gallium nitride, Ca–Al defect pair (Ca_Ga–Al_Ga), charge 0, spin 1/2, about C1 symmetry, nucleus: Ga with 4 N at 1.92 to 1.96 Å, 1.96 Å from the atom with the most spin
functional: DD-PBE0 on HSE06 geometries
remark: the isotropic part lacks core polarization
A_iso(⁶⁹Ga): -93.0 MHz
anisotropic part (A∥ − a_iso)/2 of the ⁶⁹Ga hyperfine interaction: 1.79 MHz

monoclinic gallium oxide, vacancy–Li defect pair (V_O–Li_Ga), charge -1, spin 1/2, on the O site with 3 Ga at a mean 1.91 Å and the Ga site with 6 O at a mean 2.00 Å, about C1 symmetry, nucleus: Ga with 3 O at 1.85 to 1.90 Å, with the most spin
functional: hybrid DFT (HSE06)
remark: this charge is never the stable one; the isotropic part lacks core polarization
A_iso(⁶⁹Ga): 3022 MHz
anisotropic part (A∥ − a_iso)/2 of the ⁶⁹Ga hyperfine interaction: 85.5 MHz

zinc-blende GaAs (F-43m), Ga on As's site next to a vacancy of As, charge 0, spin 1/2, about C1 symmetry, nucleus: Ga with 3 As at 2.47 to 2.50 Å and 1 Ga at 2.58 Å, 2.58 Å from the atom with the most spin
functional: DD-PBE0 on HSE06 geometries
remark: the isotropic part lacks core polarization
A_iso(⁶⁹Ga): 437 MHz
anisotropic part (A∥ − a_iso)/2 of the ⁶⁹Ga hyperfine interaction: 29.9 MHz